Simulation summary

When rhombohedral ZrSiC2 (#160) (at 7.5 GPa) is calculated with DFT-PBEsol, the lattice parameter a is 3.240 Å, the c-axis length is 66.55 Å, the calculated density is 4.720 g/cm3, the mean nearest-neighbour distance is 1.954 Å, the shortest Zr–neighbor distance in the first coordination shell is 2.073 Å and the largest Zr–ligand distance in the first coordination shell is 2.215 Å. We ran MACE-MPA-0 (machine-learned potential) on tetragonal NiRuGeSi (#99) and found that its shear modulus (VRH average) is 38.40 GPa, its VRH-averaged elastic modulus E is 107.7 GPa, its single-crystal elastic constant C11 is 319.9 GPa, its single-crystal elastic constant C12 is 138.6 GPa, its single-crystal elastic constant C13 is 150.7 GPa and its single-crystal elastic constant C33 is 193.8 GPa.